DFT results

compound & symmetry & case & measured & method & result \\
\hline
strontium hexafluorosilicate (SrSiF$_{6}$) & Fm$\bar{3}$m & - & - & HSE06 hybrid DFT & computed smallest direct gap 9.323 eV \\
gold(I) chloride (AuCl) & I4$_{1}$/amd & under biaxial strain of +3% in the (001) plane, other dimensions fixed & - & r2SCAN meta-GGA & computed smallest direct gap 2.257 eV \\
Sc$_{2}$AlF$_{9}$ & P$\bar{3}$m1 & (0001) in-plane biaxial strain of -1.6% & - & HSE06 hybrid DFT & computed smallest direct gap 9.050 eV; energy relative to the unstrained cell 3.153 meV/atom; mean in-plane stress, positive in tension -1.935 GPa \\
ordered LiMg$_{0.5}$Zn$_{0.5}$H$_{3}$ & R3 & pressure: 3 GPa & - & N12 & computed smallest direct gap 3.112 eV \\
H$_{3}$SBr & R3m & - & - & DD-r2SCANH & computed smallest direct gap 6.924 eV \\
zinc-blende ZnS & F$\bar{4}$3m & (110) in-plane biaxial strain of +1% & ZnS (sphalerite, F-43m): band gap = 3.8 eV (p-type) & evGW0@r2SCAN & computed smallest direct gap 3.632 eV \\
CdAlPSe & R3m & on the lattice of ZnAlPSe & - & HSE06 hybrid DFT & computed smallest direct gap 2.987 eV \\
InGa$_{6}$P$_{4}$Sb$_{3}$ & Cm & - & - & B1WC & computed smallest direct gap 0.760 eV \\